Calculated properties

Task: estimate the r2SCAN+rVV10 result for the ligand transfer F* + Si(CH3)3(NMe2) → NMe2* + SiF(CH3)3, which hands NMe2 to a top In atom (originally bonded to 6 F) on (01-12) facet of InF3 (A = 1.17 nm² per surface cell) (remark: this method missed its lab check on barriers; a lower path may exist; includes a rearrangement after desorption).
Answer: overall activation barrier including product desorption (maximum energy increase from any state to a subsequent one) 0.88 eV

Q: What does ωB97X-D3(BJ) give for the reactant complex of the gas-phase abstraction Al(C2H5)3 + CF3 → Al(C2H4)(C2H5)2 + CHF3 (doublet)?
A: The molar entropy at 298 K and 1 bar referenced to the isolated reactants is -139.3 J/(mol K), the sum of Hirshfeld charges on the atoms of the first reactant is -0.14 e and the net spin population (α − β) on the first reactant moiety is 0.03.

Q: What does PBEsol on HSE06 geometries give for a Mn–vacancy defect pair (Mn_{Ga}–V_{Ga}) in GaN (charge -2, spin 3/2, about Cs symmetry, nucleus: Mn with 4 N at 1.72 to 1.99 Å, part of the defect and with the most spin) (remark: may be spin-contaminated)?
A: The Voronoi spin population of the atom is 2.748 electrons.

Q: What does rev-vdW-DF2//r2SCAN+rVV10 give for the ligand transfer O* + POCl3 → O-POCl2* + Cl*, which hands Cl to a top Mg atom (originally bonded to 5 O) on clean MgO(100) (A = 1.41 nm² per surface cell) (remark: not checked against measurements; a lower path may exist)?
A: The ΔE‡ relative to the initial state is 0.32 eV, the saddle-point energy relative to the separated reactants is -0.23 eV, the reverse activation energy is 1.16 eV and the overall barrier (largest rise from any state to a later one) is 0.32 eV.

Q: What does RPBE//r2SCAN+rVV10 give for the etch step (*Ge)3GeI + I2(g) → (*Ge)2GeI2 + *GeI (I2 breaking the Ge-Ge back bond) on Ge(111) capped by a monolayer of H, one on each topmost Ge (A = 1.25 nm² per surface cell) (remark: r2SCAN+rVV10 missed its lab check on barriers; a lower path may exist; other bonds change too)?
A: The activation barrier relative to the adsorbed state is 2.23 eV, the saddle-point energy relative to the separated reactants is 2.27 eV and the overall barrier (largest rise from any state to a later one) is 2.27 eV.

Task: estimate the rev-vdW-DF2 on r2SCAN+rVV10 geometries result for Sn single atom on defective free-standing 1H-WSe2 monolayer with a four-atom vacancy (1 W + 3 neighbouring Se) cut from the upper side (remark: not checked against measurements; assumes that the spin changes freely; leaving the opening costs more).
Answer: permeation barrier across the sheet, referenced to the lowest-energy site 0.73 eV

Q: What does r2SCAN meta-GGA give for an ordered alloy with Rh on 1 of 16 Ru sites in Ru [P63/mmc] (neutral Ru15Rh cell of symmetry P-6m2) (remark: good to about 1 Å³)?
A: The (V_alloy − V_host) per Rh atom is 0.1 Å3.

Task: estimate the r2SCAN+rVV10 result for the reaction Si-O + HCl → Si-Cl + H-O of one molecule with one Si-O bond in glassy Al2SiO5 (at one 1.61 Å bond picked for a low product, with the attacked Si bonded to 4 O, and the leaving O to 1 Si and 1 Al at an angle of 113° to the bond, before the molecule comes) (remark: a learned potential made the glass).
Answer: partial charge of the attacked silicon from Bader analysis 3.22 e and net atomic charge of the leaving O from Bader analysis -1.62 e

Task: estimate the rev-vdW-DF2 on r2SCAN+rVV10 geometries result for lone cadmium atom on a free-standing one-layer 1H-MoTe2 membrane with one missing Te atom in the top face (remark: the same calculation in r2SCAN+rVV10 missed its lab check).
Answer: E_bind at the most favourable binding site, free-atom reference, positive when bound 0.88 eV, transition-state energy for penetration relative to the free atom 2.32 eV, relative energy of the deepest site (zero: adatom on pristine sheet) -0.71 eV and ΔE_TS for passing through the sheet (ref. adatom on pristine sheet) 2.49 eV

Q: What does DFT (PBEsol) give for the band of the Si-O stretch of OH bonded to Hf and Si (one mode per cell) at the reacting site before the step O-HfCl3* + MeNH2 → O-HfCl2(NHMe)* + HCl (earlier: HfCl4 binds at O-H and loses Cl as HCl) on α-cristobalite SiO2(101) with 4.9 single silanols per nm² (1.6 nm² cell) (remark: not checked against measurements; less sure, as it couples to atoms that were held)?
A: The infrared band strength per cell for out-of-plane polarisation is 27 km/mol.

Task: estimate the rev-vdW-DF2 result for an ordered monolayer of the amine C4H11N (R-NH2 → RNH2*, R = butyl) on tetragonal W2N of β-Mo2N type, bare (001) surface (packing density 3.64 molecules/nm², 2 per supercell) (remark: this kind of calculation missed its lab check; such tilts were far too large).
Answer: mean θ_tilt (tail axis to surface normal) 50.5 deg

Q: What does DFT-LDA give for parallel bilayer GaSe with AbbA BccB stacking (P_⊥ = 4 GPa, sites bottom → top, anions uppercase) (remark: not checked against measurements)?
A: The interlayer distance between facing atomic planes is 2.677 angstrom, the potential step (top vacuum minus bottom vacuum) is -60.7 mV, the interlayer shear mode frequency in the rigid-layer approximation is 25.8 cm⁻¹, the out-of-plane rigid-layer mode frequency is 46.0 cm⁻¹ and the mean on-site electrostatic potential of the top layer with respect to that of the bottom layer is -64.3 mV.

Task: estimate the BEEF-vdW on rescaled rev-vdW-DF2 geometries result for subsurface interstitial H under the Al-terminated γ-TiAl(110) surface (indices of the four-atom cell, the most weakly bound atom of an adsorbed layer of 10.2 H atoms/nm² (7 per cell), with the others left on the surface, most stable site 2.15 to 5 Å deep) (remark: the same calculation in rev-vdW-DF2 missed its lab check on pure metals).
Answer: energy relative to the adsorbed state H* 0.35 eV

Task: estimate the binary-encounter-Bethe (BEB) theory on G0W0 levels//ωB97X-D3(BJ) result for gaseous TaCl(OEt) (name: chloro(ethoxo)tantalum) (remark: not checked against measurements; a ground state's spin is unsure; spin-contaminated).
Answer: Maxwellian electron-impact ionization rate coefficient at T_e = 2 eV 1.3e-15 m³/s, Maxwellian electron-impact ionization rate coefficient at T_e = 3 eV 6.8e-15 m³/s, Maxwellian electron-impact ionization rate coefficient at T_e = 5 eV 3.3e-14 m³/s and Maxwellian electron-impact ionization rate coefficient at T_e = 10 eV 1.4e-13 m³/s

Task: estimate the PBEsol ΔSCF on HSE06 geometries result for an O atom (bonded to 1 H at 0.98 Å, 1 Si at 1.68 Å and 1 Hf at 2.33 Å; bonded to the added H; 1.5 Å into the amorphous SiO2 from the interface) at an O vacancy with added 2 H (charge +4; 0.1 Å into the amorphous SiO2 from the interface) in a stack of interface model of monoclinic HfO2(001) on a-SiO2 (remark: atoms' shifts narrowly missed their lab check; one small model of the interface; the passivant doesn't stay bonded at the defect).
Answer: change in the same atom's O 1s binding energy on introducing the defect 3.86 eV, initial-state contribution to the O 1s core-level shift relative to the same atom without the defect 3.19 eV and final-state relaxation contribution to the O 1s BE shift vs. the same atom with no defect 0.67 eV

Q: What does rev-vdW-DF2 with spin-orbit coupling give for the bilayer with SnSe2 below and ZrSSe above, AbC AcB stacking, ZrSSe layered Se-Zr-S from the bottom (site letters run upward, cations lowercase and anions uppercase, layers constrained to equal in-plane lattice constants) (remark: not checked against measurements)?
A: The VB edge position at Γ relative to E_vac on the upper side is -5.794 eV, the contribution of layer 1 from the bottom to the valence band maximum is 94 %, the contribution of layer 2 from the bottom to the valence band maximum is 6 %, the CBM energy at the M point referenced to the top-surface vacuum level is -5.331 eV, the fraction of the CBM probability density in layer 1 from the bottom is 38 % and the fraction of the CBM probability density in layer 2 from the bottom is 62 %.